We ran HSE06 on r2SCAN+rVV10 geometries on a free-standing (100) slab of tetragonal (P42/nmc) Hf<sub>0.5</sub>Zr<sub>0.5</sub>O<sub>2</sub> with 7 cation layers (hkl relative to a 3.6 Å × 3.6 Å × 5.2 Å cell, alternating Hf and Zr cation planes, unpassivated) (remark: not checked against measurements; it may have no barrier to the lower form; only metastable; the k-mesh can miss a band edge) and found that its electron affinity measured from the bulk E<sub>C</sub> to the mean of the two surface vacuum levels is 1.88 eV.